Computed values

cubic BAs, Hf(B), 1E20 defects/cm3 of charge -1, Hf shifted off its lattice site (interstitial-like, adjacent vacancy), phonon scattering by carriers not included | HSE06 (partly with r²SCAN force constants) + T-matrix and Boltzmann transport (remark: the same calculation in r2SCAN missed its lab check on dopants that give free carriers; rough, as its electronic state depends on the k-points; rough, as a distortion around the defect is nearly unstable) | mean phonon-defect scattering rate at 1.5 THz (force-constant perturbation only): 33 ns⁻¹ | mean phonon-defect scattering rate at 2 THz (force-constant perturbation only): 330 ns⁻¹ | mean phonon-defect scattering rate at 3 THz (force-constant perturbation only): 190 ns⁻¹ | mean phonon-defect scattering rate at 4 THz (force-constant perturbation only): 200 ns⁻¹ | mean phonon-defect scattering rate at 6 THz (force-constant perturbation only): 170 ns⁻¹ | mean phonon-defect scattering rate at 8 THz (force-constant perturbation only): 160 ns⁻¹
O1 Zn1, Ce(Zn), q = +2, defect density 1×10²⁰ cm⁻³, without phonon-carrier scattering | PBEsol (partly with r²SCAN force constants) + T-matrix and Boltzmann transport (remark: the same calculation in r2SCAN missed its lab check on dopants that give free carriers; the defect's scattering is probably a little low; the longest shear waves are probably too slow) | mean phonon-defect scattering rate at 0.5 THz (force-constant perturbation only): 0.57 ns⁻¹ | mean phonon-defect scattering rate at 1 THz (force-constant perturbation only): 7.3 ns⁻¹
monoclinic Ga2O3, Cr(Ga), Ga octahedral site, q=+1, 2 unpaired spins, no phonon scattering by free carriers, 1E20 cm-3 | PBEsol (partly with r²SCAN force constants) + T-matrix and Boltzmann transport (remark: the same calculation in r2SCAN missed its lab check on dopants that give free carriers; the defect's scattering is probably a little low; leaves out scattering by the defect's spin or reorientation; the change in the bonds probably reaches beyond the atoms calculated; sensitive to a small gap between the defect's levels) | mean phonon-defect scattering rate at 1.5 THz (force-constant perturbation only): 2.5 ns⁻¹ | mean phonon-defect scattering rate at 2 THz (force-constant perturbation only): 12 ns⁻¹ | mean phonon-defect scattering rate at 3 THz (force-constant perturbation only): 49 ns⁻¹ | mean phonon-defect scattering rate at 4 THz (force-constant perturbation only): 38 ns⁻¹ | mean phonon-defect scattering rate at 6 THz (force-constant perturbation only): 50 ns⁻¹
In1 N1, La(In), charge state 0, 1×10²⁰ defects per cm³ | PBEsol (partly with r²SCAN force constants) + T-matrix and Boltzmann transport (remark: the same calculation in r2SCAN missed its lab check; the host's gap nearly or wholly closes in this functional) | mean phonon-defect scattering rate at 0.5 THz (force-constant perturbation only): 0.055 ns⁻¹ | mean phonon-defect scattering rate at 1 THz (force-constant perturbation only): 0.91 ns⁻¹ | mean phonon-defect scattering rate at 1.5 THz (force-constant perturbation only): 5.9 ns⁻¹ | mean phonon-defect scattering rate at 2 THz (force-constant perturbation only): 42 ns⁻¹ | mean phonon-defect scattering rate at 3 THz (force-constant perturbation only): 25 ns⁻¹ | mean phonon-defect scattering rate at 4 THz (force-constant perturbation only): 8.8 ns⁻¹
ZnInGaO4 in R3m, Pt on In's site, ordered model, charge +1, no free-carrier scattering, 1e20 defects/cm³ | HSE06 (partly with r²SCAN force constants) + T-matrix and Boltzmann transport (remark: the same calculation in r2SCAN missed its lab check on dopants that give free carriers; the defect's scattering is probably a little low; the real, disordered material conducts heat much less well) | mean phonon-defect scattering rate at 0.5 THz (force-constant perturbation only): 0.0091 ns⁻¹ | mean phonon-defect scattering rate at 1 THz (force-constant perturbation only): 0.14 ns⁻¹ | mean phonon-defect scattering rate at 1.5 THz (force-constant perturbation only): 0.78 ns⁻¹ | mean phonon-defect scattering rate at 2 THz (force-constant perturbation only): 2.7 ns⁻¹
beta-SiC, Re(C), charge state +1, 2 unpaired electrons, off-center Re, free-carrier scattering neglected, defect concentration 1 × 10²⁰ cm⁻³ | PBEsol (partly with r²SCAN force constants) + T-matrix and Boltzmann transport (remark: the same calculation in r2SCAN missed its lab check on dopants that give free carriers; the defect's scattering is probably a little low; leaves out scattering by the defect's spin or reorientation; from a small supercell, whose images affect the defect strongly) | mean phonon-defect scattering rate at 2 THz (force-constant perturbation only): 0.22 ns⁻¹ | mean phonon-defect scattering rate at 3 THz (force-constant perturbation only): 1.3 ns⁻¹ | mean phonon-defect scattering rate at 4 THz (force-constant perturbation only): 5.6 ns⁻¹ | mean phonon-defect scattering rate at 6 THz (force-constant perturbation only): 74 ns⁻¹ | mean phonon-defect scattering rate at 8 THz (force-constant perturbation only): 180 ns⁻¹ | mean phonon-defect scattering rate at 12 THz (force-constant perturbation only): 150 ns⁻¹
Ge, Ni(Ge), charge state 0, 1×10²⁰ defects per cm³ | PBEsol (partly with r²SCAN force constants) + T-matrix and Boltzmann transport (remark: the same calculation in r2SCAN missed its lab check; rough, as its electronic state depends on the k-points; the host's gap nearly or wholly closes in this functional; rough, as an atom is too loosely held to be harmonic; the force constants are rough) | mean phonon-defect scattering rate at 0.5 THz (force-constant perturbation only): 20 ns⁻¹ | mean phonon-defect scattering rate at 1 THz (force-constant perturbation only): 55 ns⁻¹ | mean phonon-defect scattering rate at 1.5 THz (force-constant perturbation only): 26 ns⁻¹ | mean phonon-defect scattering rate at 2 THz (force-constant perturbation only): 63 ns⁻¹ | mean phonon-defect scattering rate at 3 THz (force-constant perturbation only): 76 ns⁻¹ | mean phonon-defect scattering rate at 4 THz (force-constant perturbation only): 14 ns⁻¹
bixbyite In2O3 in Ia-3, P on O's site, charge +3, P relaxed off the site, like an interstitial beside a vacancy, no free-carrier scattering, 1e20 defects/cm³ | r²SCAN + T-matrix and Boltzmann transport (remark: this method missed its lab check on dopants that give free carriers; the defect's scattering is probably a little low) | mean phonon-defect scattering rate at 0.5 THz (force-constant perturbation only): 0.38 ns⁻¹ | mean phonon-defect scattering rate at 1 THz (force-constant perturbation only): 7.8 ns⁻¹ | mean phonon-defect scattering rate at 1.5 THz (force-constant perturbation only): 77 ns⁻¹ | mean phonon-defect scattering rate at 2 THz (force-constant perturbation only): 220 ns⁻¹ | mean phonon-defect scattering rate at 3 THz (force-constant perturbation only): 180 ns⁻¹ | mean phonon-defect scattering rate at 4 THz (force-constant perturbation only): 170 ns⁻¹
In1 P1, Ni(i), defect charge +1, spin moment 1 μB, 1×10²⁰ defects per cm³, phonon-electron scattering not included | HSE06 (partly with r²SCAN force constants) + T-matrix and Boltzmann transport (remark: the same calculation in r2SCAN missed its lab check on dopants that give free carriers; the defect's scattering is probably a little low; leaves out scattering by the defect's spin or reorientation; from a small supercell, whose images affect the defect strongly) | mean phonon-defect scattering rate at 0.5 THz (force-constant perturbation only): 0.018 ns⁻¹ | mean phonon-defect scattering rate at 1 THz (force-constant perturbation only): 0.65 ns⁻¹ | mean phonon-defect scattering rate at 1.5 THz (force-constant perturbation only): 19 ns⁻¹ | mean phonon-defect scattering rate at 2 THz (force-constant perturbation only): 49 ns⁻¹ | mean phonon-defect scattering rate at 3 THz (force-constant perturbation only): 40 ns⁻¹
α-Al2O3 in R-3c, V on Al's site, charge +2, no free-carrier scattering, 1e20 defects/cm³ | HSE06 (partly with r²SCAN force constants) + T-matrix and Boltzmann transport (remark: the same calculation in r2SCAN missed its lab check on dopants that give free carriers; the defect's scattering is probably a little low) | mean phonon-defect scattering rate at 2 THz (force-constant perturbation only): 0.46 ns⁻¹ | mean phonon-defect scattering rate at 3 THz (force-constant perturbation only): 2.6 ns⁻¹ | mean phonon-defect scattering rate at 4 THz (force-constant perturbation only): 10 ns⁻¹ | mean phonon-defect scattering rate at 6 THz (force-constant perturbation only): 110 ns⁻¹ | mean phonon-defect scattering rate at 8 THz (force-constant perturbation only): 120 ns⁻¹ | mean phonon-defect scattering rate at 12 THz (force-constant perturbation only): 130 ns⁻¹
C in Fd-3m, W on C's site, charge -1, 1 unpaired electron, no free-carrier scattering, 1e20 defects/cm³ | HSE06 (partly with r²SCAN force constants) + T-matrix and Boltzmann transport (remark: the same calculation in r2SCAN missed its lab check on dopants that give free carriers; leaves out scattering by the defect's spin or reorientation; rough, as its electronic state depends on the k-points; the force constants are rough) | mean phonon-defect scattering rate at 4 THz (force-constant perturbation only): 0.96 ns⁻¹ | mean phonon-defect scattering rate at 6 THz (force-constant perturbation only): 5.2 ns⁻¹ | mean phonon-defect scattering rate at 8 THz (force-constant perturbation only): 19 ns⁻¹ | mean phonon-defect scattering rate at 12 THz (force-constant perturbation only): 230 ns⁻¹ | mean phonon-defect scattering rate at 16 THz (force-constant perturbation only): 230 ns⁻¹ | mean phonon-defect scattering rate at 24 THz (force-constant perturbation only): 120 ns⁻¹
wurtzite GaN in P63mc, Cu on Ga's site, neutral, 2 unpaired electrons, 1e20 defects/cm³ | PBEsol (partly with r²SCAN force constants) + T-matrix and Boltzmann transport (remark: the same calculation in r2SCAN missed its lab check; leaves out scattering by the defect's spin or reorientation; rough, as its electronic state depends on the k-points; sensitive to a small gap between the defect's levels) | mean phonon-defect scattering rate at 1 THz (force-constant perturbation only): 2.4 ns⁻¹ | mean phonon-defect scattering rate at 1.5 THz (force-constant perturbation only): 21 ns⁻¹ | mean phonon-defect scattering rate at 2 THz (force-constant perturbation only): 130 ns⁻¹ | mean phonon-defect scattering rate at 3 THz (force-constant perturbation only): 82 ns⁻¹ | mean phonon-defect scattering rate at 4 THz (force-constant perturbation only): 73 ns⁻¹ | mean phonon-defect scattering rate at 6 THz (force-constant perturbation only): 42 ns⁻¹
As1 Ga1, Co(i), 1 × 10^20 defects per cm^3, each with charge +1 and 2 unpaired electrons, no phonon scattering by free carriers | HSE06 (partly with r²SCAN force constants) + T-matrix and Boltzmann transport (remark: the same calculation in r2SCAN missed its lab check on dopants that give free carriers; the defect's scattering is probably a little low; leaves out scattering by the defect's spin or reorientation) | mean phonon-defect scattering rate at 0.5 THz (force-constant perturbation only): 0.0028 ns⁻¹ | mean phonon-defect scattering rate at 1 THz (force-constant perturbation only): 0.046 ns⁻¹ | mean phonon-defect scattering rate at 1.5 THz (force-constant perturbation only): 0.40 ns⁻¹ | mean phonon-defect scattering rate at 2 THz (force-constant perturbation only): 6.5 ns⁻¹ | mean phonon-defect scattering rate at 3 THz (force-constant perturbation only): 20 ns⁻¹ | mean phonon-defect scattering rate at 4 THz (force-constant perturbation only): 6.9 ns⁻¹